Computed values

Mn5Te4 (I4/m) was studied in MACE-MPA-0 (machine-learned potential), where its elastic constant C44 equals 30.35 GPa and its Poisson's ratio (Hill average) equals 0.209.
Y$_{2}$AsSb (P4/mmm, #123) was studied in r²SCAN, where its theoretical band gap equals 0.00 eV.
Within GGA-PBEsol, Zr$_{3}$AlN (Cmcm, #63) (uniaxial strain ε = +1.5% along [001]) is found to have a density of states within about 0.2 eV of the Fermi level of 0.626 states/eV per atom, an energy relative to the unstrained cell of 2.390 meV/atom and a uniaxial stress, positive in tension of 3.058 GPa.
Within GGA-PBEsol, HfRh (Pmma, #51) is found to have a density of states within about 0.4 eV of the Fermi level of 0.831 states/eV per atom and a highest zone-centre vibration of the computed cell of 163.4 cm⁻¹.
RbInBiH (P3m1, #156) (at the lattice parameters of CsInBiH) was studied in r²SCAN+rVV10, where its elastic constant C44 equals 10.01 GPa, its Poisson's ratio (Hill average) equals 0.215, its longitudinal speed of sound in a polycrystal equals 2.460 km/s, its transverse speed of sound in a polycrystal equals 1.482 km/s and its elastic Debye temperature equals 152.7 K.
MnTiF$_{6}$ (Fm-3m, #225) ((111) biaxial strain, ε = -1.5%) was studied in WC (remark: doubtful), where its mean electron effective mass equals 2.51 m_e.
Within HSE, GaInPAs (Pmm2, #25) is found to have a lattice constant a of 4.062 Å, a lattice constant b of 4.086 Å, a lattice constant c of 5.816 Å, a density of 4.996 g/cm³, a mean distance to the nearest neighbour of 2.458 Å and a shortest distance from P to its first shell of neighbours of 2.411 Å.
Within r²SCAN+rVV10, HfSnPt$_{2}$Se$_{8}$ (P2/m, #10) ((001) biaxial strain, ε = -1.5%) is found to have an energy relative to the unstrained cell of 4.908 meV/atom and a mean in-plane stress, positive in tension of -2.186 GPa.